Calculated properties

amorphous InGaZnO4 (cooled at 270 K/ps), O atom (bonded to 2 Ga and 2 Zn; 3.60 Å from the defect) at an O vacancy holding one H (charge -1; as H on metal; the missing O was bonded to 1 In, 1 Ga and 2 Zn; nearest metals Zn at 1.8 Å, In at 2.0 Å, Ga at 2.2 Å, Zn at 2.3 Å and In at 3.4 Å)
functional: r2SCAN
remark: such values missed their lab check; a learned potential made the glass; it may ionize in a larger cell; metals trap two of the electrons, and in HSE06 such forms are almost never as stable as charge +1; includes a lasting rearrangement of the glass
NQCC C_Q for ¹⁷O: 4.38 MHz
asymmetry η_Q of the quadrupole coupling tensor: 0.82

gas-phase reaction LaCp3(C2H4) → LaCp3 + C2H4
functional: PBE0-D3(BJ)
shortest La-C bond to the ligand that leaves, measured in the reactant before dissociation: 3.212 angstrom
longest La-C bond length to the leaving ligand in the reactant: 3.242 angstrom
total bond order to the leaving ligand (Wiberg-Mayer analysis): 0.19
Q_Bader(L), L = leaving ligand, reactant geometry: 0.01 e
unrelaxed electronic dissociation energy: 47 kJ mol⁻¹

6-cation-layer α-Ga₂O₃(0001) slab (corundum, R3̄c) in vacuum, H₂O adsorbed on both surfaces at 2 per 22 Å² each, indexed to lattice parameters 5.0, 5.0 and 13.4 Å
functional: LDA on r2SCAN+rVV10 geometries
remark: not checked against measurements
energy relative to the bulk β (C2/m) phase and free H2O at 0 K: -198.2 meV per cation
energy of the crystal that it was cut from relative to the bulk β (C2/m) phase: -6.1 meV per cation

dissociation of adsorbed Ru(acac)3 into adsorbed Ru(CH₃C(O)CHC(CH₂)O)(acac)2 and adsorbed H on Ru(101̄1), acac: acetylacetonate
functional: harmonic transition-state theory on r2SCAN+rVV10//rev-vdW-DF2
remark: the same calculation in rev-vdW-DF2 missed its lab check on barriers; close to its periodic image, so may depend on the cell's size; the barrier may be far too high, as the path may not begin at the reactant's lowest pose
log10 of the forward rate coefficient in s⁻¹ at 200 °C: 7.4
log10 of the forward rate coefficient in s⁻¹ at 300 °C: 8.4
log10 of the forward rate coefficient in s⁻¹ at 400 °C: 9.2
log10(k_rev/s⁻¹) at 300 °C, per site at unit coverages: 1.6

amorphous SiO₂ film surface with an areal OH density of 4.1/nm², reaction Mo(PhEt)2 → Mo(PhEt)* + PhEt (Mo(PhEt)2 = bis(ethylbenzene)molybdenum), cell footprint 1.45 nm², gas pressure set to 10 Pa
functional: transition-state theory on optB88-vdW//r2SCAN+rVV10
remark: r2SCAN+rVV10 missed its lab check on sticking probabilities; a lower path may exist; from a constrained structure, not a true saddle; one patch of a glass that a learned potential made; the slab has a lower form; with estimated vibrations
decadic logarithm of the rate coefficient in s⁻¹ for reaction out of the adsorbed state at 250 °C: -9.0

free-standing (110) slab of monoclinic (P21/c) HfO₂ with 8 cation layers, double-sided H₂O adsorption, 5 per side per 38 Å² cell
functional: r2SCAN on r2SCAN+rVV10 geometries
remark: not checked against measurements; some molecules are loosely bound and turn easily; sensitive to the arrangement of H
absolute value of the vacuum-level discontinuity across the film: 0.01 eV

amorphous ternary oxide containing indium and zinc in a mole ratio of 1 to 3, O atom (bonded to 3 Zn; to 5 Zn without the defect; 2.96 Å from the defect) at interstitial H (charge +1; as a hydroxyl; nearest metals Zn at 2.4 Å, Zn at 2.5 Å, Zn at 2.6 Å, In at 2.7 Å and Zn at 2.8 Å)
functional: r2SCAN
remark: such values missed their lab check; a learned potential made the glass; includes a lasting rearrangement of the glass
NQCC C_Q for ¹⁷O: -4.58 MHz
asymmetry η_Q of the quadrupole coupling tensor: 0.46

Mo(N(CH3)2)4 adsorbed on Mo(110) precovered with 3.4 C2H5 per nm², 1.75 nm² cell
functional: rev-vdW-DF2
net QTAIM charge on the adsorbate: -0.72 e
adsorbate-induced work function change: -0.25 eV
top harmonic vibrational frequency of the adsorbed species: 3107 cm⁻¹